Calculated properties

We ran TM on Sr2Pb2Sb2O (I4mm) and found that its volume is 28 Å^3/atom.
When Ni2SrF6 (C2/m) is calculated with r2SCAN+rVV10, the maximum local spin moment is 1.757 Bohr magnetons.
When a sheet of Hf5S7Se3 is calculated with MS-PBEl, the IP is 6.1 eV.
When the (001) surface of BiCa2Na3O6 (Fddd) (d_slab = 10.0 Å) is calculated with DFT (PBEsol), the surface energy per unit area is 1.0 J m-2.
We ran hybrid DFT (HSE06) on the neutral Te self-interstitial (Te_i) in Sr4Te3 (R-3m) (in the strontium-rich limit, using a cell of 28 atoms) (remark: doubtful: it includes the strain energy of another functional's geometry) and found that its defect formation enthalpy ΔHf is -0.2 eV.
When the (001) surface of PdTiZr (P4/nmm) (d_slab = 10.5 Å) is calculated with PET-OMAD-S (machine-learned potential), the surface energy per unit area is 2.1 J m-2.
We ran WC on the (101) surface of Ti6CBi2 (I4/mmm) (d_slab = 14.5 Å) (remark: doubtful: it includes the strain energy of another functional's geometry) and found that its surface energy per unit area is 1.3 J m-2.
We ran DFT (r2SCAN) on the (001) surface of Rh6IrFe2 (C2/m) (d_slab = 19.3 Å) and found that its density of states within about 0.2 eV of the Fermi energy is 1.171 states/eV per atom, its spin polarisation in the vicinity of the Fermi level is 13.89 % and its maximum local spin moment is 3.420 Bohr magnetons.